With one-shot HSE06 on r2SCAN+rVV10 orbitals and geometries, we obtain for the 4-cation-layer CeO2(110) slab (fluorite, Fm-3m) in vacuum (nothing adsorbed on either face) (remark: this method missed its lab check; the k-mesh can miss a band edge) an IP (bulk VBM, average of both sides) of 6.08 eV.
With r2SCAN-D4//ωB97X-D3(BJ), we obtain for dissociative electron attachment to gas-phase InBr3(py) yielding Br⁻ and InBr2(py) (py: pyridine) (remark: not checked against measurements) a thermochemical onset at 0 K of 0.11 eV.
With LDA, we obtain for Sc-substituted polar orthorhombic Hf0.5Zr0.5O2 with Sc on 6.25% of cation sites, having compensating vacancies on 1.56% and uncompensated vacancies on 1.56% of its O sites (cell and ions relaxed to zero stress, single Hf15Zr15Sc2O62 SQS cell) (remark: not checked against measurements) an a-axis lattice parameter of 5.190 Å, a unit-cell dimension along the b axis of 4.995 Å and a c-axis lattice constant of 5.015 Å.
Calculations on the reaction Mo(CO)6 → Mo(CO)5* + CO at a full inhibitor layer of (dimethylamino)trimethylsilane (bound by SiMe3(NMe2) + H* → SiC3H9* + C2H7N; 2.7 per nm²), less one molecule per cell, on amorphous Al2O3 with 7.2 OH per nm² (1.11 nm² cell) with r2SCAN+rVV10 (remark: one patch of a glass that a learned potential made; the slab has a lower form) yield a q_Bader of the reacting O atom at the transition state of -1.38 e, a q_Bader of the reacting Mo atom at the transition state of 1.46 e and a q_Bader of the reacting C atom at the transition state of 1.11 e.
Calculations on an As atom occupying an O lattice site in low quartz (SiO2) (at the chemical-potential limit giving the lowest formation energy, Δμ(As) = -0.09 eV, Δμ(O) = -4.45 eV (elemental references)) with r2SCAN with HSE06 band edges (remark: not converged with the cell's size; an unsure finite-size correction; not checked against measurements) yield a defect formation energy at the valence band maximum (q = +5) of -3.46 eV, a defect formation energy at the valence band maximum (q = +4) of -3.49 eV, a defect formation energy at the valence band maximum (q = +3) of -3.00 eV and a defect formation energy at the valence band maximum (q = +2) of -1.90 eV.
Calculations on an O atom (bonded to 3 In and 1 Ga at 1.92 to 2.37 Å) in amorphous indium gallium zinc oxide with an atomic ratio of In:Ga:Zn = 2:2:1 (pristine, quenched model 4) with r2SCAN with semicore states (remark: such values missed their lab check; a learned potential made the glass) yield a ¹⁷O quadrupole coupling constant (C_Q) of 2.75 MHz.
With r2SCAN ΔSCF on r2SCAN+rVV10 geometries, we obtain for an O atom (bonded to C, and to Zn of the surface) of intact adsorbed Mo(CO)6 on bare a-InGaZnO4 (adsorption density 0.86 nm⁻²) (remark: its lab check passed, but had no case like this; one small patch, and a learned potential made the glass) an O 1s binding energy (referenced to the vacuum level of the adsorbate-free surface, calibrated to one measured line) of 539.71 eV, an O 1s CLS relative to the substrate component of 3.68 eV, an O 1s CLS in the initial-state approximation, relative to the substrate peak of 3.08 eV and a final-state term of ΔEB(O 1s) relative to the substrate peak of 0.60 eV.
Calculations on a N-site vacancy in AlN (charge -2, spin 1/2, about Cs symmetry, nucleus: N with 4 Al at 1.85 to 2.04 Å, 2.04 Å from the atom with the most spin) with r2SCAN on HSE06 geometries yield a ¹⁴N quadrupole coupling constant e²qQ/h of 0.34 MHz and a Voronoi spin population of the atom of 0.059 electrons.
Calculations on the reaction Hf(MeCp)2Me(OMe) → Hf(MeCp)2(OMe)* + Me* (Hf(MeCp)2Me(OMe) = methoxo(methyl)bis(methylcyclopentadienyl)hafnium) at a full inhibitor layer of acetic acid (bound by AcOH → C2H3O2* + ½ H2; 7.4 per nm²), less one molecule per cell, on bare W(110) (1.48 nm² cell, gas at 10 Pa) with transition-state theory on optB88-vdW//r2SCAN+rVV10 (remark: not checked against measurements; from a constrained structure, not a true saddle; the inhibitors move aside, over an unknown barrier; with estimated vibrations) yield a log10[k(250 °C)/s⁻¹] for the adsorbed precursor state reacting of -29.0.
With rev-vdW-DF2, we obtain for the reaction Mo(N(CH3)2)4* → Mo(CH3NCH2)(N(CH3)2)3* + H* on Mo(110) precovered with 11.4 H per nm² (lateral cell area: 1.75 nm²) (remark: this method missed its lab check on clean surfaces' barriers) an ETS − EIS, with the adsorbed reactant as initial state of 0.57 eV, a transition-state energy referenced to the vapour-phase reactant of -2.35 eV and a transition-state destabilization relative to the clean surface, both energies referenced to the gas (positive = less stable) of 1.27 eV.
With r2SCAN + Kubo-Greenwood on PBEsol geometries, we obtain for randomly located rhodium vacancy defects (V_Rh) in orthorhombic RhSi (Pnma) (mean over directions with stationary atoms, defect-to-lattice-site ratio 6.0:100, or 12% of the rhodium positions) (remark: not checked against measurements; the true value may be far higher, owing to localization; the host has few or slow carriers, so it may be off severalfold) a residual resistivity ρ0 of 335 μΩ·cm and a specific residual resistivity of the defects ρ0/c of 56 μΩ cm per % of sites.
Calculations on O at the (11-24)[1-100] symmetric tilt grain boundary in hcp Ru (one solute atom per 0.65 nm²) with PBEsol (remark: only its sign in r2SCAN was checked against measurements) yield a Rice-Wang ΔW_sep per solute, most favorable free-surface site on either side of the fracture (< 0 embrittling) of -2.29 eV.